compound; system; functional; remark; thermodynamically stable charge state with the Fermi level at the Si valence band maximum [e]; thermodynamically stable charge state for EF at the Si CBM [e]
H_i near the interfaces of the ZrO2/SiO2/Si(001) stack; 1.4 Å into the amorphous SiO2 from interface 2, the first interface of SiO2 with ZrO2, bonded to 1 O at charge +1, bonded to 3 Zr at charge -1; r²SCAN; "one site in one model; shallow levels aren't counted; its depth differs with its charge"; 1; -1
N vacancy with 2 H atoms added near the interface between Si3N4 and Si(001); 2.1 Å into the amorphous Si3N4 from interface 1; HISS; "one site in one model; shallow levels aren't counted; includes a wider rearrangement of the stack; the defect moves or rebonds away from this site"; 3; -1
O vacancy near the interface of Hf0.5Zr0.5O2/SiO2 on the Si(001) substrate; 0.1 Å into the amorphous SiO2 from interface 2, the first interface of SiO2 with Hf0.5Zr0.5O2; HSE; "one site in one model; shallow levels aren't counted"; 2; 0.00
carbon substituting for silicon with added hydrogen close to the interface between Si4O5N2 and Si(001); 3.5 Å into the Si from interface 1; TASK; "one site in one model; shallow levels aren't counted"; 0.00; -1